Computed values

| compound | space group | case | theory | computed ε(lowest unoccupied) − ε(highest occupied) [eV] |
|---|---|---|---|---|
| trigonal Mg<sub>3</sub>O<sub>2</sub>Se | P-3m1, trigonal | - | mBJ | 0.000 |
| trigonal Ga<sub>2</sub>In<sub>2</sub>STe<sub>3</sub> | P3m1, trigonal | Pb incorporated on the In sublattice (next to 1 In and 3 Te), 1 in 8 | HSE06 hybrid DFT | 0.000 |